Calculated properties

Sr$_{8}$Bi$_{4}$OF$_{2}$ in I4/mmm, No. 139
functional: r2SCAN+rVV10 shifted to the HSE06 gap
n(E ⊥ c) at 589 nm: 3.40
refractive index for 589 nm light polarised parallel to the c-axis: 3.24

Te$_{2}$Se in R3m, No. 160
functional: r2SCAN+rVV10 shifted to the HSE06 gap
n(E ⊥ c) at 589 nm: 5.82
refractive index for 589 nm light polarised parallel to the c-axis: 7.06

Na$_{3}$Cr(PO$_{4}$)$_{2}$ in C2/m, No. 12
functional: r2SCAN+U shifted to the HSE06 gap
refractive index at 589 nm at 20° to the c axis: 1.66
refractive index n for 589 nm light polarised nearly perpendicular to (010): 1.68
refractive index at 589 nm for light polarized at 21° to a: 1.69

Rb$_{2}$NbF$_{6}$ in P-3m1, No. 164
functional: r2SCAN shifted to the HSE06 gap
n(E ⊥ c) at 589 nm: 1.54
refractive index for 589 nm light polarised parallel to the c-axis: 1.52

La$_{7}$Nb$_{3}$W$_{4}$O$_{30}$ in P-1, No. 2
functional: r2SCAN shifted to the HSE06 gap
589 nm refractive index along an indicatrix axis inclined at 18° to b: 2.17
refractive index at 589 nm at 45° to the c axis: 2.18
a-axis refractive index at 589 nm: 2.32

Nd$_{4}$S$_{3}$Br$_{6}$ in C2/c, No. 15
functional: r2SCAN+rVV10 shifted to the HSE06 gap
index of refraction along b at a wavelength of 589 nm: 2.27
a-axis refractive index at 589 nm: 2.32
RI (λ = 589 nm, ⊥ ab plane): 2.36

Fe2TiV3(PO4)6 in P1
functional: r2SCAN+U shifted to the HSE06 gap
refractive index at 589 nm at 23° to the c axis: 1.30
refractive index at 589 nm for light polarized at 46° to a: 1.64
589 nm refractive index along an indicatrix axis inclined at 48° to b: 1.76

Na2La2PaSe6 in C2/m
functional: r2SCAN+rVV10 shifted to the HSE06 gap
RI (λ = 589 nm, ⊥ ab plane): 2.29
index of refraction along b at a wavelength of 589 nm: 2.65
a-axis refractive index at 589 nm: 2.67

AlVCl$_{6}$ in C2/c, No. 15
functional: r2SCAN+U+rVV10 shifted to the HSE06 gap
refractive index at 589 nm at 14° to the c axis: 1.85
refractive index at 589 nm for light polarized at 17° to a: 1.92
refractive index n for 589 nm light polarised nearly perpendicular to (010): 1.93

Na$_{2}$ZrGeO$_{5}$ in P2$_{1}$/c, No. 14
functional: r2SCAN shifted to the HSE06 gap
refractive index nearly perpendicular to (100) at a wavelength of 589 nm: 1.79
refractive index at 589 nm at 4° to the c axis: 1.80
index of refraction along b at a wavelength of 589 nm: 1.82

Bi2MgS4 in R-3m
functional: r2SCAN+rVV10 shifted to the HSE06 gap
n(E ⊥ c) at 589 nm: 3.58
refractive index for 589 nm light polarised parallel to the c-axis: 3.42

NH$_{4}$CaBr$_{3}$ in P2$_{1}$, No. 4
functional: r2SCAN+rVV10 shifted to the HSE06 gap
refractive index at 589 nm at 51° to the c axis: 1.77
index of refraction along b at a wavelength of 589 nm: 1.79
refractive index at 589 nm for light polarized at 35° to a: 1.79

C$_{28}$H$_{32}$ClCuN$_{8}$S$_{4}$ in I-4, No. 82
functional: r2SCAN+rVV10 shifted to the HSE06 gap
n(E ⊥ c) at 589 nm: 1.82
refractive index for 589 nm light polarised parallel to the c-axis: 1.88

KNa$_{4}$CuO$_{2}$Te in P4/mmm, No. 123
functional: r2SCAN shifted to the HSE06 gap
n(E ⊥ c) at 589 nm: 1.98
refractive index for 589 nm light polarised parallel to the c-axis: 2.06

LiVO$_{2}$(IO$_{3}$)$_{2}$ in P2$_{1}$/c, No. 14
functional: r2SCAN shifted to the HSE06 gap
index of refraction along b at a wavelength of 589 nm: 2.03
index of refraction at 589 nm almost perpendicular to the ab-plane: 2.21
refractive index at 589 nm for light polarized at 8° to a: 2.31

CsLiCl2F8 in C2/m
functional: r2SCAN shifted to the HSE06 gap
refractive index at 589 nm for light polarized at 38° to a: 1.37
refractive index at 589 nm at 42° to the c axis: 1.81
index of refraction along b at a wavelength of 589 nm: 1.83